Calculated properties

Sr3La3P3Te2Se (Cm, monoclinic) / DFT-HSE06 / theoretical band gap 1.53 eV
Sn2F3Br (Cmcm, orthorhombic) / DFT-HSE06 / theoretical band gap 3.32 eV
BaMgO2 (P4/nmm) / MS2 / theoretical band gap 2.97 eV
InGaZnO4 (R3m, rhombohedral), strained +4.5% in shear between [0001] and [11-20] / GW (G₀W₀@r2SCAN) / theoretical band gap 3.07 eV [measured: unstrained InGaZnO4 (R-3m): band gap = 3.5 eV (single crystal)]
CuGaBr4 (I-4, tetragonal), constrained to the CuAlBr4 lattice / SCAN0 / theoretical band gap 4.31 eV
W2IrRh (Cmmm) / HSE12s / theoretical band gap 0.00 eV
La3In2Ga (P-3m1), -0.75% uniaxial strain along [11-20] / DFT-r2SCAN / theoretical band gap 0.00 eV
La2CuAl (Pmm2) / DFT (LDA) / theoretical band gap 0.00 eV